DFT results

Calculations on interstitial oxygen in amorphous InGaZnO4 (at a site where it rests at charge 0 as a peroxide ion, with O bonded to Ga at 1.86 Å, and O bonded to Zn at 2.01 Å, In at 2.15 Å) with HSE06 (remark: a learned potential made the glass; not checked against measurements, and a related check on crystals missed; a single hole may be bound too weakly; one site in one model) yield an effective correlation energy U of -0.87 eV.